First-principles data

Calculations on YCl3 in No. 176 with GGA-PBEsol yield an orientationally averaged electronic relative permittivity ε_r,∞ of 4.018, a zero-frequency electronic refractive index (directional average) of 2.004 and a birefringence Δn (n_e − n_o) of 0.089.
With MACE-MPA-0 (machine-learned potential), we obtain for Mg6SeTe5 in No. 156 an E_form of -1.0 eV per atom.
With GGA-PBE, we obtain for HfZr3O8 in No. 121 an effective mass of electrons of 0.85 m0.
With r²SCAN, we obtain for a neutral missing selenium atom (VSe) in Zn4Se2TeS in No. 121 (32-atom supercell) a calculated largest eigenvalue gap in the neighborhood of the Fermi level of 2.033 eV and a calculated ε(lowest unoccupied) − ε(highest occupied) of 2.033 eV.
Calculations on In4PSb2As in Pm with GGA-PBEsol yield a bulk modulus of 50 GPa.
Calculations on a neutral missing carbon atom (VC) (site 2 of 3) in Si7C3Ge4 in No. 160 (42-atom supercell) with GFN1-xTB (tight binding) yield a DOS within ~0.4 eV of E_F of 0.310 states/eV per atom.
Calculations on an AuCuSn2(010) slab in No. 58 (7.3 Å thin film) with rev-vdW-DF2 yield a DOS within ~0.2 eV of E_F of 0.509 states/eV per atom.
With GGA-PBE, we obtain for InGa3Al2P2As4 in No. 1 a calculated E_gap of 1.1 eV.
Calculations on a two-dimensional (2D) nanosheet of GaAlO3 in No. 160 (2L) with PBE+D3 (remark: doubtful) yield a work function Φ of 8.4 eV.
Calculations on HfC in No. 71 with GGA-PBEsol yield a unit-cell edge length a of 3.256 Å, a cell length b of 3.257 Å, a cell length c of 4.605 Å, a ρ_calc of 12.96 g/cm^3, an average nearest-neighbor distance of 2.302 Å and a mean bond length at the Hf site for 6-fold coordination of 2.303 Å. In experiments on HfC (Fm-3m), the density is 12.7 g/cm³ (ceramic, 298 K).
Calculations on the (010) surface of TiNbGe2 in Cmmm (9.4 Å film) with PW91 yield a work function Φ of 3.8 eV.
Calculations on ilmenite LiNbO3 with GGA-PBEsol yield a bulk modulus of 88 GPa. In experiments on LiNbO3 (R3c), the bulk modulus is 112 GPa.
Calculations on Th2Se3S3 in No. 6 with r²SCAN+D3(BJ) yield a calculated E_gap of 1.9 eV.
Calculations on the (100) surface of InGa2As3 in Imm2 (4.1 Å film) with HSEsol yield a calculated direct band gap of 2.336 eV.
With GGA-PBE, we obtain for a Ta2CS(11-20) slab in No. 166 (8.1 Å thin film) a calculated E_gap of 0.0 eV.
Calculations on the (110) surface of Pb7S6Se in C2/m (8.3 Å film) with GGA-PBEsol yield a CBM depth below vacuum of 3.6 eV.